Simulation summary

## Ba$_2$Cu$_5$Si$_2$ (001) in C2/m, monoclinic
RPBE results
adsorption energy of N by RPBE: 0.33 eV
adsorption energy of N2 by RPBE: -0.32 eV
adsorption energy of N less that of N2 by RPBE: 0.65 eV

## GaAlSb2 in P-4m2, (112) surface
RPBE results
adsorption energy of N by RPBE: 0.67 eV

## CaCe$_3$Co$_4$Si$_4$ (001) in P4mm, tetragonal
RPBE results
adsorption energy of N by RPBE: -1.17 eV

## SrTi$_2$N$_3$ (010) in Immm, orthorhombic
RPBE results
adsorption energy of N by RPBE: 1.05 eV

## La$_6$RuBi$_3$Se$_2$ (10$\bar{1}$) in C2/m, monoclinic
RPBE results
adsorption energy of N by RPBE: -1.26 eV

## C15 LuRh$_2$ (100)
RPBE results
adsorption energy of N by RPBE: -0.21 eV
adsorption energy of O by RPBE: -1.04 eV
adsorption energy of N less that of O by RPBE: 0.83 eV

## OsIr$_2$ (001) in Cmcm, orthorhombic
RPBE results
adsorption energy of N by RPBE: -0.10 eV
adsorption energy of O by RPBE: 0.69 eV
adsorption energy of N less that of O by RPBE: -0.79 eV

## Ba$_3$CuAg (20$\bar{1}$) in C2/m, monoclinic
RPBE results
adsorption energy of N by RPBE: -0.36 eV

## MoFeP (11$\bar{2}$1) in P$\bar{6}$2m, hexagonal
RPBE results
adsorption energy of N by RPBE: -1.00 eV

## Mn$_5$Si$_2$ (110) in P4$_1$2$_1$2, tetragonal
RPBE results
adsorption energy of N by RPBE: -0.99 eV

## Sc$_2$CoNi$_2$Si (001) in Cmcm, orthorhombic
RPBE results
adsorption energy of N by RPBE: -1.08 eV

## LuScSeS in R3m, rhombohedral
RPBE results
adsorption energy of N by RPBE: -1.20 eV